DFT results

According to PBEsol on HSE06 geometries, a Zn$_\text{Si}$ center in Si-I (charge -1, spin 1/2, about Cs symmetry, nucleus: Si with 4 Si at 2.35 to 2.36 Å, 5.98 Å from the atom with the most spin) (remark: the isotropic part lacks core polarization) has a Si-29 contact hyperfine constant of -7.34 MHz and a ²⁹Si anisotropic hyperfine parameter b (with A∥ = a + 2b) of -3.24 MHz.
At the LAK on r2SCAN geometries level, an O atom (bonded to 2 Ga and 2 Zn; 2.73 Å from the defect) at interstitial H (charge -1; as H on metal; nearest metals Zn at 1.6 Å, Ga at 2.6 Å, Ga at 2.7 Å, Ga at 3.1 Å and Ga at 3.1 Å) in In-Ga-Zn oxide (amorphous, 2:3:1 metal atomic ratio) (remark: such values missed their lab check; a learned potential made the glass; usually not the lowest form at this charge) shows a ¹⁷O quadrupole coupling C_Q (eQV_zz/h) of -3.02 MHz.
According to ωB97M-V//PBE0-D3(BJ), the gas-phase reaction Al(N(CH3)2)(C2H5)2 → AlH(C2H5)2 + CH3NCH2 (remark: not checked against measurements) has a reaction enthalpy at 298 K of 186.0 kJ mol⁻¹.
According to harmonic transition-state theory on optB88-vdW//rev-vdW-DF2, CH$_{3}$NCH* dissociation into CH$_{3}$N* and CH* on the Al/Ni-terminated NiAl(110) surface (remark: the same calculation in rev-vdW-DF2 missed its lab check on barriers) has a log10 k$_{f}$(200 °C) in s⁻¹ of 3.0, a log10 k$_{f}$(300 °C) in s⁻¹ of 4.8, a log10 k$_{f}$(400 °C) in s⁻¹ of 6.0 and a log10 of the reverse rate coefficient in s⁻¹ per surface site at 300 °C, for unit coverages of the reacting species of 1.9.
According to r2SCAN, bcc Mo Σ3 (111)[1$\bar{1}$0] symmetric tilt grain boundary containing Ta solute (area per solute atom of 0.69 nm²) (remark: not checked against measurements) has a surface segregation energy from a substitutional site in bulk Mo, solute at its most stable site on either fracture surface (negative if bound) of -0.06 eV.
At the ωB97M-V//r2SCAN+rVV10 level, the reaction O-H* + SiMe3(NMe2) → O-SiMe3* + HNMe2 (first ligand exchange) on hydroxylated monoclinic ZrO$_{2}$($\bar{1}$11) surface with a bridging OH density of 4.5 nm⁻² (slab model with a 1.33 nm² lateral cell) (remark: r2SCAN+rVV10 missed its lab check on barriers) shows an activation barrier from the adsorbed state of 0.53 eV, an E$_{TS}$ − E(separated reactants) of -0.35 eV, an E$_{a}$,rev (from adsorbed products) of 1.19 eV and a ΔE‡_overall, largest rise from any state to a subsequent one, desorption step included of 0.53 eV.
According to r2SCAN-D4//PBE0-D3(BJ), the gas-phase reaction Mg(SiH3)Cl → MgCl + SiH3 (remark: not checked against measurements) has a reaction enthalpy for bond cleavage at 298 K of 227.9 kJ mol⁻¹.
According to r2SCAN+rVV10, the reaction N-H* + HfCl4 → N-HfCl3* + HCl on α-cristobalite SiO2(101) with 4.9 NH2 per nm² (1.63 nm² cell) (remark: this method missed its lab check on barriers; the slab has a lower form; the surface is metastable, as it has a lower form) has an E$_{a}$ from the adsorbed state of 1.18 eV and an energy of the transition state with respect to the separated reactants of -0.54 eV.
At the B2GP-PLYP-D3(BJ)//ωB97X-D3(BJ) level, the gas-phase dissociative ionization e⁻ + HOCH2CH2OH → HOCHCH2OH + H⁺ + 2 e⁻ (parent molecule: ethylene glycol) (remark: this method's mean absolute error is over its lab check's limit) shows a 0 K thermochemical limit for the reaction of 17.48 eV.
At the r2SCAN on r2SCAN+rVV10 geometries level, a freestanding (111)-oriented HfO$_{2}$ thin film 5 cation layers thick, cut from the ferroelectric orthorhombic Pca2_1 phase (bulk P ∥ c, 1 × [substitutional N_O on the +P face, H⁺(ads) on the −P face] per 45 Å² cell) (remark: not checked against measurements) shows a surface energy per unit area (mean of both faces, relative to the crystal and free NH3 and H2O at 0 K) of 1.6 J m⁻², an energy with respect to the bulk monoclinic (P21/c) phase and isolated NH$_{3}$ and H$_{2}$O molecules at 0 K of 515.6 meV per cation, a relative energy of the parent bulk polymorph, referenced to bulk monoclinic P21/c of 61.7 meV per cation and an energy of reaction of NH$_{3}$ with the clean slab to give surface charges and H$_{2}$O, per charge pair (negative if downhill) of 0.657 eV.
At the LAK ΔSCF on r2SCAN geometries level, an In atom (with a share of the trapped electrons; neighbours O at 2.13, 2.26, 2.32, 2.33 and 2.60 Å; nearest metal In at 2.93 Å; 2.01 Å from the defect) at an O vacancy holding one H (charge -1; as H on metal; the missing O was bonded to 2 In, 1 Ga and 1 Zn; nearest metals In at 1.6 Å, In at 2.0 Å, Zn at 2.2 Å, Ga at 3.3 Å and Ga at 3.4 Å) in amorphous form of InGaZnO$_{4}$ (remark: not checked against measurements; a learned potential made the glass; metals trap two of the electrons, and in HSE06 such forms are almost never as stable as charge +1; without the cell's charged background, about 0.2 eV higher per unit of positive charge) shows a ΔBE(In 3d) relative to the In mean in the defect-free film of -0.57 eV.
At the r2SCAN level, the Vac$_\text{C}$-Vac$_\text{C}$ complex in 4H-CSi (C_h–C_k site pair, M(q = +2) = 0 μ_B, M(q = +1) = 1 μ_B) (remark: such energies were too low in their lab check) shows a vertical luminescence energy for conduction-band electron capture, initial defect charge +2 of 1.22 eV, a Franck-Condon photoionization energy for electron release from charge +1 of 2.24 eV, a vertical PL energy, valence band hole captured by the defect at q = +1 of 0.37 eV and an E$_{opt}$ (vertical), hole photoionization to the valence band from charge +2 of 1.38 eV.
At the rev-vdW-DF2 level, the reaction AlH3F* → AlH3* + F* on Ru(0001) shows an Al-F bond length in the transition state (breaking bond) of 2.69 Å, an imaginary frequency of the transition state (magnitude, rigid slab) of 76 cm-1, a net QTAIM charge on the adsorbate in the transition state of -0.11 e and a ZPVE correction to the forward barrier height of -0.05 eV.
According to ωB97M-V//ωB97X-D3(BJ), gaseous CF3C(OH)CC(O)CF3 (remark: not checked against measurements) has an electron affinity E(optimized neutral) − E(optimized anion) of 3.38 eV.
At the rev-vdW-DF2//r2SCAN+rVV10 level, Ta(NMe2)5 adsorbed on hydroxylated anatase TiO2(001), with 4.7 terminal OH per nm² (non-dissociative adsorption, θ = 0.78 nm⁻²) (remark: not checked against measurements; the gap nearly closes, so it's sensitive to the cell and method; the real surface's reconstruction is left out; at best metastable, as a reacted form is lower in r2SCAN+rVV10) shows an adsorption energy, negative when adsorption is favourable of -0.74 eV.
According to r2SCAN-D4/SMD//B3LYP-D4, ethylenediamine-assisted hydrolysis of the Si–N bond in the silicon nitride cluster model SiF$_{3}$-NHSiH$_{3}$ in aqueous solution (associative attack at 1 molar etchant, with 3 more water molecules included explicitly) (remark: this method missed its lab check; another path, with a much lower barrier, may be taken instead; ωB97M-V's Si-N barriers are far below those from measured etch rates) has a free energy of activation ΔG$_{act}$ (25 °C, max. rise from reactants or any prior minimum) of 41.3 kJ mol⁻¹ and a log10 of the reaction rate per bond in 1/s from the Eyring equation at 25 °C with 1 M etchant of 5.6.
According to r2SCAN ΔSCF on HSE06 geometries, an O atom (bonded to 1 H at 0.97 Å and 2 Si at 1.74 to 1.87 Å; bonded to the added H; 1.0 Å into the amorphous SiO2 from the interface) at interstitial H (charge +1; 1.2 Å into the amorphous SiO2 from the interface) in a stack of SiO2 on Si(110) (remark: atoms' shifts narrowly missed their lab check; one small model of the interface) has an O 1s binding energy shift relative to the average inside the defect-free amorphous SiO$_{2}$ of 2.34 eV.
According to r2SCAN, a Ga atom (bonded to 4 O; 2.48 Å from the defect) at interstitial H (charge -1; as a hydroxyl; nearest metals Ga at 2.5 Å, Ga at 2.5 Å, Zn at 2.5 Å, Zn at 2.6 Å and Zn at 2.8 Å) in amorphous Ga-Zn oxide (Ga:Zn = 1:1) (remark: such values missed their lab check; a learned potential made the glass; metals trap two of the electrons, and in HSE06 such forms are almost never as stable as charge +1) has a ⁷¹Ga NMR quadrupolar coupling parameter C_Q of -18.4 MHz and an asymmetry η$_{Q}$ of the quadrupole coupling tensor of 0.88.
According to rev-vdW-DF2, the sublimation Sn2(OiPr)2Cl2(s) → Sn2(OiPr)2Cl2(g) (molecular crystal, space group P21/c, Z = 2 in the primitive cell) (remark: this method missed its lab check on differences between like compounds; the molecule's bonding changes as it leaves the crystal; this functional's sublimation energies depend on the pseudopotentials) has a magnitude of the static lattice energy (vibrations neglected) of 140.5 kJ mol⁻¹, a solid-to-gas enthalpy change at 298 K of 135.9 kJ mol⁻¹, an E$_{coh}$ (relative to isolated molecules at the in-crystal geometry) of 167.7 kJ mol⁻¹ and a monomer relaxation energy E(optimized) − E(crystal geometry) of -27.2 kJ mol⁻¹.
At the rev-vdW-DF2//r2SCAN+rVV10 level, the reaction La* + F* + Hacac(g) → La(acac)* + HF(g) at a top La atom (originally bonded to 9 F) on LaF$_{3}$(0001) surface (periodic surface cell, 1.33 nm² in area) (remark: not checked against measurements) shows a ΔE$_{rxn}$ for the ligand-uptake step of 0.06 eV.
According to harmonic transition-state theory on rev-vdW-DF2, the reaction Mo(N(CH3)2)* + H* → Mo* + HN(CH3)2* on Si-terminated tetragonal MoSi2(112) (remark: this method missed its lab check on barriers; the saddle is only one stage's, and another may be higher; DFT didn't follow the whole path) has a log₁₀(k$_{1}$/s⁻¹), forward step, per site with θ = 1 for each adsorbed reactant, T = 200 °C of -3.2, a log₁₀(k$_{1}$/s⁻¹), forward step, per site with θ = 1 for each adsorbed reactant, T = 300 °C of -0.2, a log₁₀(k$_{1}$/s⁻¹), forward step, per site with θ = 1 for each adsorbed reactant, T = 400 °C of 1.9 and a log10 of the reverse rate coefficient in s⁻¹ per surface site at 300 °C, for unit coverages of the reacting species of 6.6.
According to PBEsol, the band of the wag of NH2 bonded to two Si (one mode per cell) at the reacting site before the step N-MoCl4* + NH3 → N-MoCl3(NH2)* + HCl (earlier: MoCl5 binds at N-H and loses Cl as HCl; one surface proton had also moved) on β-Si$_{3}$N$_{4}$(0001) with 6.0 NH$_{2}$/nm² and 6.0 NH/nm² (computational cell 1.5 nm² in area) (remark: such values missed their lab check in r2SCAN+rVV10) has an ω$_{harm}$ of 1244 cm-1.
According to r2SCAN+rVV10, a freestanding (001)-oriented Hf$_{0.5}$Zr$_{0.5}$O$_{2}$ thin film 8 cation layers thick, cut from the ferroelectric orthorhombic Pca2_1 phase (polar axis along c, alternating Hf/Zr layers, uptake of 2 H$_{2}$O per 26 Å² on each face, face polarity labels taken from the as-cut slab) (remark: not checked against measurements; the film left that phase as it relaxed, and what it became depends on the search; sensitive to the arrangement of H) has a vacuum-level shift on going from the negatively to the positively polarised face of 0.00 eV.
According to ωB97M-V//ωB97X-D3(BJ), the reaction Co(CO)(NO)(g) → Co(NO)(g) + CO(g) (remark: not checked against measurements; unsure, as CCSD(T) disagrees; spin-contaminated; a ground state's spin is unsure; lacks the spin-orbit correction) has a BDE at 0 K of 1.64 eV.